DFT results

Q: What does MACE-MPA-0 (machine-learned potential) give for Bi₂Na₃Rb₂Cs (R3̄m)?
A: The enthalpy of formation is -0.33 eV/atom.

Task: estimate the HSE06 result for SnMnLa₂ (R3m) (remark: not the ground state).
Answer: enthalpy of formation -0.32 eV/atom